According to DFT-HSE06, FeRu4CoAl6 (space group Amm2) (remark: not the ground state) has a calculated E_gap of 0.00 eV.
At the DFT-HSE06 level, Rh3Ni3Ru2Al8 (space group P4/mmm) (-0.5% biaxial strain in the (001) plane) shows a calculated E_gap of 0.00 eV.
According to DFT (LDA), MnGa2Al6 (space group P-62c) has a calculated E_gap of 0.00 eV.
At the rev-vdW-DF2 level, aluminum monosulfide (AlS) (space group P-3m1) shows a calculated E_gap of 1.39 eV.